Simulation summary

crystal & symmetry & theory & result \\
\hline
MnSc3N4 & Cmmm & r2SCAN meta-GGA & mean Bader basin volume (Mn) 8.8 Å³; mean Bader basin volume (Sc) 8.5 Å³; mean Bader basin volume (N) 13.2 Å³ \\
YCuSnSe₃ & No. 63 & r2SCAN meta-GGA & mean Bader basin volume (Y) 14.9 Å³; mean Bader basin volume (Cu) 14.2 Å³; mean Bader basin volume (Sn) 23.5 Å³; mean Bader basin volume (Se) 30.0 Å³ \\
Na₃PdAs₃ & No. 12 & r2SCAN meta-GGA & mean Bader basin volume (Na) 9.5 Å³; mean Bader basin volume (Pd) 23.6 Å³; mean Bader basin volume (As) 31.9 Å³ \\
Ca₃Hf₂NbN₆ & No. 12 & r2SCAN meta-GGA & mean Bader basin volume (Ca) 11.4 Å³; mean Bader basin volume (Hf) 10.8 Å³; mean Bader basin volume (Nb) 10.6 Å³; mean Bader basin volume (N) 14.2 Å³ \\
ordered Mg₀.₅Cd₀.₅Se₀.₅S₀.₅ & No. 156 & r2SCAN+rVV10 & mean Bader basin volume (Mg) 6.7 Å³; mean Bader basin volume (Cd) 21.0 Å³; mean Bader basin volume (Se) 35.5 Å³; mean Bader basin volume (S) 38.5 Å³ \\
Y₂Au₃Zn₄Al & No. 115 & r2SCAN meta-GGA & mean Bader basin volume (Y) 16.1 Å³; mean Bader basin volume (Au) 26.6 Å³; mean Bader basin volume (Zn) 16.2 Å³; mean Bader basin volume (Al) 11.7 Å³ \\
Ba₁₀MgMn₆O₂₄F₂ & No. 1 & r2SCAN+U & mean Bader basin volume (Ba) 24.9 Å³; mean Bader basin volume (Mg) 5.1 Å³; mean Bader basin volume (Mn) 8.4 Å³; mean Bader basin volume (O) 16.9 Å³; mean Bader basin volume (F) 18.0 Å³ \\
HoSnGe & No. 63 & r2SCAN meta-GGA & mean Bader basin volume (Ho) 17.3 Å³; mean Bader basin volume (Sn) 27.5 Å³; mean Bader basin volume (Ge) 25.2 Å³ \\
SrRhPdSnSb & No. 129 & r2SCAN meta-GGA & mean Bader basin volume (Sr) 19.0 Å³; mean Bader basin volume (Rh) 21.4 Å³; mean Bader basin volume (Pd) 24.1 Å³; mean Bader basin volume (Sn) 23.4 Å³; mean Bader basin volume (Sb) 24.6 Å³ \\
Tl2CuAsO4 & P21/c & r2SCAN meta-GGA & mean Bader basin volume (Tl) 28.6 Å³; mean Bader basin volume (Cu) 13.9 Å³; mean Bader basin volume (As) 7.8 Å³; mean Bader basin volume (O) 14.9 Å³ \\
CaAg3In2 & P63/mmc & r2SCAN meta-GGA & mean Bader basin volume (Ca) 14.2 Å³; mean Bader basin volume (Ag) 23.1 Å³; mean Bader basin volume (In) 23.4 Å³ \\
B2 MgAu & Pm-3m & r2SCAN meta-GGA & mean Bader basin volume (Mg) 5.7 Å³; mean Bader basin volume (Au) 29.3 Å³ \\
Y₄InN₂S & No. 187 & r2SCAN meta-GGA & mean Bader basin volume (Y) 15.2 Å³; mean Bader basin volume (In) 36.7 Å³; mean Bader basin volume (N) 17.0 Å³; mean Bader basin volume (S) 25.2 Å³ \\
CuAg₂ & No. 129 & r2SCAN meta-GGA & mean Bader basin volume (Cu) 12.2 Å³; mean Bader basin volume (Ag) 16.9 Å³ \\
NaTa₃N₅ & No. 63 & r2SCAN meta-GGA & mean Bader basin volume (Na) 7.2 Å³; mean Bader basin volume (Ta) 10.3 Å³; mean Bader basin volume (N) 13.6 Å³ \\
K₃InAs₂ & No. 72 & r2SCAN+rVV10 & mean Bader basin volume (K) 25.2 Å³; mean Bader basin volume (In) 22.6 Å³; mean Bader basin volume (As) 49.7 Å³ \\